DFT results

## 4H-SiC in P63mc, Ga on C's site, 4H polytype, hexagonal (h) C site, neutral, 1 unpaired electron, 1e20 defects/cm³, averaged over directions
PBEsol (partly with r2SCAN force constants) + T-matrix and Boltzmann transport results
remark: the same calculation in r2SCAN missed its lab check; leaves out scattering by the defect's spin or reorientation; rough, as its electronic state depends on the k-points; sensitive to a small gap between the defect's levels
κ_ph at T = 200 K: 186 W/(m K)
κ_ph at T = 400 K: 95.8 W/(m K)
κ_ph at T = 600 K: 69.1 W/(m K)

## AlSb in F-43m, Hf on Al's site, charge +1, no free-carrier scattering, 1e20 defects/cm³
r2SCAN + T-matrix and Boltzmann transport results
remark: this method missed its lab check on dopants that give free carriers; the defect's scattering is probably a little low
κ_ph at T = 200 K: 26.0 W/(m K)
κ_ph at T = 400 K: 16.4 W/(m K)
κ_ph at T = 600 K: 12.1 W/(m K)